compound & space group & system & method & remark & result \\
\hline
HZO (HfZrO$_{4}$) & Pc & H$_{i}$–W$_{Hf}$ pair, net spin 1 μB at charge 0 and 2 μB at charge -1, in a metastable form at charge 0 & HISS & - & mass-weighted displacement ΔQ between charge states 0 and -1 2.11 amu^½ Å; maximum ionic displacement between the 0 and -1 charge states 0.13 Å \\
IGZO (InGaZnO$_{4}$) & P2/m & N$_{O}$–Mg$_{Zn}$ pair, with its cations ordered, on the O site with 2 Ga + 2 Zn neighbours at a mean 1.99 Å, net spin 1 μB at charge +2 and 0 μB at charge +1, in a metastable form at charge +1 & DD-r2SCAN & one charge is never the lowest (negative U); the pair isn't bound at some charges & mass-weighted displacement ΔQ between charge states +2 and +1 2.71 amu^½ Å; maximum ionic displacement between the +2 and +1 charge states 0.18 Å \\
alpha-Al2O3 & R-3c & Hg on Al's site, net spin 1 μB at charge +2 and 2 μB at charge +1 & HISS & - & mass-weighted displacement ΔQ between charge states +2 and +1 1.71 amu^½ Å; maximum ionic displacement between the +2 and +1 charge states 0.12 Å \\
wurtzite ZnO & P63mc & As on O's site, net spin 1 μB at charge 0 and 0 μB at charge -1 & HISS & - & mass-weighted displacement ΔQ between charge states 0 and -1 2.21 amu^½ Å; maximum ionic displacement between the 0 and -1 charge states 0.12 Å \\
monoclinic hafnium oxide & P2$_{1}$/c & V$_{O}$–Sr$_{Hf}$ pair, on the O site with 3 Hf neighbours at a mean 2.08 Å, net spin 0 μB at charge +2 and 1 μB at charge +1, in a metastable form at charge +2 & HISS & may be a broken-symmetry spin state; one charge is never the lowest (negative U) & mass-weighted displacement ΔQ between charge states +2 and +1 6.06 amu^½ Å; maximum ionic displacement between the +2 and +1 charge states 0.27 Å \\
wurtzite GaN & P63mc & interstitial Fe, net spin 4 μB at charge +2 and 3 μB at charge +1 & HISS & - & mass-weighted displacement ΔQ between charge states +2 and +1 1.86 amu^½ Å; maximum ionic displacement between the +2 and +1 charge states 0.13 Å \\
monoclinic ZrO2 & P21/c & Au on Zr's site, net spin 1 μB at charge +2 and 0 μB at charge +1, in a metastable form at charge +1 & DD-r2SCAN & - & mass-weighted displacement ΔQ between charge states +2 and +1 2.47 amu^½ Å; maximum ionic displacement between the +2 and +1 charge states 0.14 Å \\
4H-silicon carbide & - & H$_{i}$–O$_{C}$ pair, on the quasi-cubic site of C, net spin 0 μB at charge +1 and 1 μB at charge 0, in a metastable form at charge +1 & HSE06 & - & mass-weighted displacement ΔQ between charge states +1 and 0 1.48 amu^½ Å; maximum ionic displacement between the +1 and 0 charge states 0.29 Å \\
α-quartz SiO2 & P3221 & F on O's site next to S on O's site, net spin 1 μB at charge 0 and 0 μB at charge -1, in a metastable form at charge 0 & HISS & it has rearranged away from the named sites; one charge is never the lowest (negative U) & mass-weighted displacement ΔQ between charge states 0 and -1 9.46 amu^½ Å; maximum ionic displacement between the 0 and -1 charge states 0.75 Å \\
HfSiO4 & I41/amd & Fe on Hf's site, net spin 6 μB at charge 0 and 5 μB at charge -1 & HISS & the spin is unsure & mass-weighted displacement ΔQ between charge states 0 and -1 3.35 amu^½ Å; maximum ionic displacement between the 0 and -1 charge states 0.26 Å \\
bixbyite In2O3 & Ia-3 & Cd on In's site, on the In site with 6 O neighbours at a mean 2.19 Å, net spin 1 μB at charge 0 and 0 μB at charge -1 & HISS & - & mass-weighted displacement ΔQ between charge states 0 and -1 1.64 amu^½ Å; maximum ionic displacement between the 0 and -1 charge states 0.10 Å \\
interstitial O near the interface of amorphous HfO2 on amorphous InGaZn4O7 & - & 1.0 Å into the amorphous InGaZn4O7 from interface 2, bonded to 2 O at charge +2, bonded to 2 Hf + 1 Zn at charge -2 & HSE06 & one site in one model; the defect moves or rebonds away from this site; this method missed its lab check; includes rebonding & mass-weighted displacement ΔQ between charge states +2 and 0 22.5 amu^½ Å \\
CuAu-type GaInAs$_{2}$ & - & Sb$_{Ga}$ defect, net spin 0 μB at charge +2 and 1 μB at charge +1 & r²SCAN & - & mass-weighted displacement ΔQ between charge states +2 and +1 2.46 amu^½ Å; maximum ionic displacement between the +2 and +1 charge states 0.12 Å \\
c-silicon & - & Te$_{Si}$–Se$_{Si}$ pair, net spin 0 μB at charge +2 and 1 μB at charge +1 & HISS & - & mass-weighted displacement ΔQ between charge states +2 and +1 0.81 amu^½ Å; maximum ionic displacement between the +2 and +1 charge states 0.07 Å \\
Ge on Si's site near the interface of HfO2/SiO2 on Si(001) & - & 1.2 Å into the amorphous SiO2 from interface 2, the first interface of SiO2 with HfO2, at a site bonded to 4 O & HSE06 & one site in one model; one charge is only metastable; includes a wider rearrangement of the stack; this method missed its lab check; includes rebonding & mass-weighted displacement ΔQ between charge states 0 and -1 14.5 amu^½ Å \\
an S vacancy near the interface of amorphous SiO2 on monolayer MoS2 & - & 1.5 Å into the monolayer MoS2 from interface 2, at a site bonded to 3 Mo & HSE06+D3(BJ) & one site in one model; the defect moves or rebonds away from this site; includes a wider rearrangement of the stack; not converged with the cell's size; this method missed its lab check & mass-weighted displacement ΔQ between charge states +1 and 0 2.5 amu^½ Å \\
wurtzite aluminum nitride & - & V$_{N}$–Hf$_{Al}$ pair, net spin 2 μB at charge 0 and 1 μB at charge -1 & HSE06 & - & mass-weighted displacement ΔQ between charge states 0 and -1 1.26 amu^½ Å; maximum ionic displacement between the 0 and -1 charge states 0.10 Å \\
interstitial oxygen near the interface between amorphous HfO$_{2}$ and the underlying amorphous InGaZnO$_{4}$ & - & 1.1 Å into the amorphous InGaZnO4 from interface 1, bonded to 1 Hf + 1 O + 1 Zn at charge +2, bonded to 2 In + 1 Zn at charge -2 & HSE06 & one site in one model; a metastable level; includes a wider rearrangement of the stack; the defect moves or rebonds away from this site; not converged with the cell's size; this method missed its lab check; includes rebonding & mass-weighted displacement ΔQ between charge states 0 and -1 46.2 amu^½ Å \\
interstitial H near the Al$_{2}$O$_{3}$/As-terminated GaAs(001) interface & - & 7.3 Å into the GaAs from interface 2, the lower As-terminated (001) face of GaAs against Al2O3, bonded to 1 As + 1 Ga at charge +1, bonded to 1 Ga at charge -1 & HSE06 & one site in one model; a metastable level; its depth differs with its charge; this method missed its lab check; includes rebonding & mass-weighted displacement ΔQ between charge states 0 and -1 10.5 amu^½ Å \\
diamond-cubic germanium & - & C$_{Ge}$–C$_{Ge}$ pair, net spin 1 μB at charge -1 and 0 μB at charge -2 & r²SCAN & the spin is unsure; the pair isn't bound at some charges; one charge would lose its carrier to a band & mass-weighted displacement ΔQ between charge states -1 and -2 1.29 amu^½ Å; maximum ionic displacement between the -1 and -2 charge states 0.15 Å \\
beta-silicon nitride & - & C$_{Si}$–C$_{Si}$ pair, net spin 1 μB at charge +1 and 0 μB at charge 0, in a metastable form at charge +1 & HSE06 & the pair isn't bound at some charges & mass-weighted displacement ΔQ between charge states +1 and 0 1.19 amu^½ Å; maximum ionic displacement between the +1 and 0 charge states 0.14 Å \\
rutile tin dioxide & - & V$_{Sn}$ defect, net spin 0 μB at charge 0 and 1 μB at charge -1, in a metastable form at charge 0 & HSE06 & the same atoms are lower as another defect & mass-weighted displacement ΔQ between charge states 0 and -1 6.36 amu^½ Å; maximum ionic displacement between the 0 and -1 charge states 1.00 Å \\
V_As near the Al$_{2}$O$_{3}$/In$_{0.5}$Ga$_{0.5}$As(110) interface & - & 5.0 Å into the In0.5Ga0.5As from interface 1, the upper (110) face of In0.5Ga0.5As against Al2O3, at a site bonded to 2 Ga + 2 In & HSE06 & one site in one model; includes a wider rearrangement of the stack; this method missed its lab check; includes rebonding & mass-weighted displacement ΔQ between charge states +1 and -1 51.6 amu^½ Å \\
cubic gallium arsenide & - & V$_{As}$–Sn$_{Ga}$ pair, net spin 0 μB at charge 0 and 1 μB at charge -1 & DD-r2SCAN & the same atoms are lower as another defect & mass-weighted displacement ΔQ between charge states 0 and -1 5.24 amu^½ Å; maximum ionic displacement between the 0 and -1 charge states 0.57 Å \\